Computed values

1. fluorinated monoclinic HfO2(-111), with 18.3 F per nm², reaction Hf(Me2amd)3* + F* → Hf vacancy + HfF(Me2amd)3(g) (Me2amd = N,N'-dimethylacetamidinate) at a top Hf atom (originally bonded to already come out onto the surface, 6.3 Å from its site, and has 6 F), in a rebuilt form of the surface, 1.31 nm² cell: RPBE//r²SCAN+rVV10 (remark: not checked against measurements; the surface has many rebuilt forms, and lower ones may exist; the surface is metastable, as it has a lower form) desorption energy of the etch product -0.16 eV
2. non-crystalline AlF3, reaction Al* + 3 F* → Al vacancy + AlF3(g) at a top Al atom (originally bonded to 5 F), surface area of 1.39 nm² per cell: HSE06-D3(BJ)//r²SCAN+rVV10 (remark: not checked against measurements; one site of one small amorphous model) desorption energy of the etch product 3.93 eV
3. fluorinated (0001)-oriented alpha-phase Al2O3, fluorine areal density 10.2×10¹⁴ cm⁻², reaction Al(NMe2)2* + F* → Al vacancy + AlF(NMe2)2(g) at a top Al atom (originally bonded to 3 F and 3 O), 1.37 nm² cell of a rebuilt version of the surface: rev-vdW-DF2//r²SCAN+rVV10 (remark: not checked against measurements; the starting site has a lower form; the surface has many rebuilt forms, and lower ones may exist) desorption energy of the etch product 5.41 eV